Calculated properties

Crystal & Space group & Method & Result \\
\hline
KPbPuBr$_6$ & P4$_2$nm, #102 & r²SCAN+U & nearest neighbours (Pu–Br) 2.89 Å; nearest neighbours (Pb–Br) 3.02 Å; nearest neighbours (K–Br) 3.20 Å \\
Y$_2$RhIrSi$_2$ & Pmc2$_1$, #26 & r2SCAN & mean Bader basin volume (Y) 14.4 Å³; mean Bader basin volume (Rh) 21.5 Å³; mean Bader basin volume (Ir) 24.5 Å³; mean Bader basin volume (Si) 16.4 Å³ \\